Simulation summary

Lu2RuZn in P4/mmm by linear response in r2SCAN => electron-phonon coupling λ in r2SCAN 0.40
ZrBeSi in P63/mmc by linear response in r2SCAN => electron-phonon coupling λ in r2SCAN 0.10
TiSiTe in P4/nmm by linear response in r2SCAN => electron-phonon coupling λ in r2SCAN 0.18
ZnInGa3 in I4mm by linear response in r2SCAN => electron-phonon coupling λ in r2SCAN 0.96
OsRhAs2 in Pmn21 by linear response in r2SCAN => electron-phonon coupling λ in r2SCAN 0.67
Th2Bi in I4/mmm by linear response in r2SCAN => electron-phonon coupling λ in r2SCAN 0.37
TbSc4S5 in I4/m by linear response in r2SCAN => electron-phonon coupling λ in r2SCAN 1.00
LaCu3Al2 in Cmmm by linear response in r2SCAN => electron-phonon coupling λ in r2SCAN 0.34
TiAl2Si in I4/mmm by linear response in r2SCAN => electron-phonon coupling λ in r2SCAN 0.50
ReZn in P-6m2 by linear response in r2SCAN => electron-phonon coupling λ in r2SCAN 0.67
Na2PtH2 in I4/mmm by linear response in r2SCAN => electron-phonon coupling λ in r2SCAN 0.08
Na3PtH4 in Pmmm by linear response in r2SCAN => electron-phonon coupling λ in r2SCAN 0.32
C15 LuRh2 in Fd-3m by linear response in r2SCAN => electron-phonon coupling λ in r2SCAN 0.33
NaPb4S5 in I4/m by linear response in r2SCAN => electron-phonon coupling λ in r2SCAN 0.59
Th2Pb in I4/mmm by linear response in r2SCAN => electron-phonon coupling λ in r2SCAN 0.38
cubic perovskite BaNbO3 in Pm-3m by linear response in r2SCAN => electron-phonon coupling λ in r2SCAN 0.20
ZrTaTc2 in Fm-3m by linear response in r2SCAN => electron-phonon coupling λ in r2SCAN 0.43
CePt5Si in P4/mmm by linear response in r2SCAN => electron-phonon coupling λ in r2SCAN 0.17
KPtTl in Pnma by linear response in r2SCAN => electron-phonon coupling λ in r2SCAN 0.22
CaPdSi3 in I4mm by linear response in r2SCAN => electron-phonon coupling λ in r2SCAN 0.63
Ca3AgAl5 in P-3m1 by linear response in r2SCAN => electron-phonon coupling λ in r2SCAN 0.36
TlPb6S7 in R-3 by linear response in r2SCAN => electron-phonon coupling λ in r2SCAN 0.99
ordered Ti2Ga0.5Al0.5N in P-6m2 by linear response in r2SCAN => electron-phonon coupling λ in r2SCAN 0.30
Th4C3N in Pm-3m by linear response in r2SCAN => electron-phonon coupling λ in r2SCAN 0.69
YbAuBi in P63mc by linear response in r2SCAN => electron-phonon coupling λ in r2SCAN 0.27
Li3Hg3Nb2O4 in P-3m1 by linear response in r2SCAN => electron-phonon coupling λ in r2SCAN 0.49
LiCuSb in F-43m by linear response in r2SCAN => electron-phonon coupling λ in r2SCAN 0.34
RaBaBi in I4/mmm by linear response in r2SCAN => electron-phonon coupling λ in r2SCAN 0.31
CaBeSi in P-6m2 by linear response in r2SCAN => electron-phonon coupling λ in r2SCAN 0.39
B2 TiOs in Pm-3m by linear response in r2SCAN => electron-phonon coupling λ in r2SCAN 0.08
LaYb in Pm-3m by linear response in r2SCAN => electron-phonon coupling λ in r2SCAN 0.93
LaGa2 in P6/mmm by linear response in r2SCAN => electron-phonon coupling λ in r2SCAN 0.71